Calculated properties

Within PET-MAD-S 1.6 (machine-learned potential), monoclinic Ti2SiGe3 in #5 is found to have a formation energy referenced to the Fddd phases of TiSi2 and TiGe2 of 18.12 meV/atom. monoclinic Ti2Si3Ge in #5 was studied in PET-MAD-S 1.6 (machine-learned potential), where its formation energy referenced to the Fddd phases of TiSi2 and TiGe2 equals 18.85 meV/atom.